Computed values

compound	system	functional	remark	m_spin(coated FM slab) − m_spin(uncoated FM slab) [μB per molecule]
adsorbate-free Co(0001) surface	ordered monolayer of the phosphonic acid C12H11O3P (R-PO(OH)2 → RPO3H* + ½ H2, R = biphenyl-4-yl), 4.76 molecules/nm², 2 per cell	optB88-vdW on rev-vdW-DF2 geometries	not checked against measurements; uncertain by about 0.2 μB	-0.2
adsorbate-free Ni(111) surface	ordered monolayer of the carboxylic acid C5H10O2 (R-COOH → RCOO* + ½ H2, R = butyl), 5.5 molecules/nm², 2 per cell	r2SCAN+rVV10 on rev-vdW-DF2 geometries	not checked against measurements; uncertain by about 0.2 μB	0.0